r2SCAN+rVV10 predicts that CsGe12Nb6Sb8Te4Zr6 [#69] has a ⟨γ⟩_Wulff of 0.47 J m⁻², a Wulff area fraction of the main facet family of 73 %, a flatness of the equilibrium crystal habit of 5.34, an equilibrium crystal shape (ECS) elongation of 1.01, a sphericity of the Wulff shape of 0.60 and a formation energy at a particle size of 5 nm of -0.474 eV atom⁻¹. r2SCAN+U predicts that HfLi2MnO4 [#119] has a magnetization M of 0.00 μB per atom. r2SCAN+rVV10 predicts that SiTe2 [#43] has a ΔHf of -0.06 eV atom⁻¹. r2SCAN+rVV10 predicts that AgCsHfTe3 [#63] (elements: metals) has a minimum site-exchange energy of two unlike atoms of 0.87 eV. r2SCAN+rVV10 predicts that As4GeLiSi3 [#8] has a bulk elastic modulus of 27 GPa. r²SCAN predicts that C2Tl2Zr3 [#164] has an average volume per atom of 18.4 A^3/atom. RPBE predicts that HfO3Zn [#167] (compare: mixture) has a volume V from the Hammer–Hansen–Nørskov functional (RPBE) of 12.45 A^3/atom and a ΔEf (RPBE) of -2.420 eV atom⁻¹. r²SCAN predicts that EuCo2P2 [I4/mmm] has a shear modulus μ of 49 GPa. r²SCAN gives AlMn10N20Si9 [#1] a largest site-resolved magnetic moment of 3.77 μ_B, a net magnetization of 0.03 T and an E(lowest non-FM order) − E(FM) of -361 meV per magnetic atom. r2SCAN+rVV10 gives Ba2Bi [#139] a bulk elastic modulus of 24 GPa. r²SCAN predicts that Hf2HgN3Zr2 [#194] has a mass per unit volume of 11.31 g/cc, a decomposition energy (negative if stable) of 30 meV/atom, an E_coh per atom of 6.38 eV atom⁻¹ and a DOS at the Fermi level of 0.42 per eV per atom. r²SCAN gives the (010) surface of Fe2GeB2 [Cmmm] a work function φ of 4.86 eV. r2SCAN+rVV10 gives CsMoS2Se2Ta [#25] a bulk elastic modulus of 51 GPa. HSE06 predicts that NdYBI2Br6 [P1] (remark: 4f levels left out) has a calculated lowest direct bandgap of 3.55 eV and a calculated Eg^SOC of 3.39 eV. r²SCAN gives H in an interstitial position in Al3CrFeMnSi3 [#12] (remark: may include the filling of a band) a binding energy of a single interstitial H atom of -0.82 eV. r²SCAN gives NaSr2Co8Be6Si2 [P4/mmm] a ΔHf of -0.20 eV atom⁻¹. r²SCAN gives a (10-10)-oriented surface of AgGaO5Y2 [#157] an IP of 4.82 eV. r2SCAN+rVV10 predicts that NbP2S8 [#64] has a shear modulus μ of 11 GPa and a Young's modulus E of 26 GPa. PBEsol predicts that Pd4Al3Sn [P21] has a mass per unit volume of 8.51 g/cc, a decomposition energy (negative if stable) of 45 meV/atom and a DOS at the Fermi level of 0.21 per eV per atom. HSE06 predicts that La6Pd7Se3 [#123] has a calculated Eg of 0.00 eV. r²SCAN predicts that Nb6Co3NiSi2 [R-3m] has a largest site-resolved magnetic moment of 1.22 μ_B, a net magnetization of 0.26 T, a Fermi-level spin polarization magnitude of 5 % and an E(lowest non-FM order) − E(FM) of 6 meV per magnetic atom. r2SCAN+U gives O7SnV2 [#205] a shear modulus μ of 32 GPa and a Young's modulus E of 82 GPa. PBEsol predicts that Cd4Zr5 [#123] has a ΔHf of -0.12 eV atom⁻¹. r2SCAN+rVV10 predicts that BiO [C2/m] has a ΔHf of -0.85 eV atom⁻¹. As measured, BiO (phase not stated) has a formation enthalpy of -208.6 kJ/mol (298 K).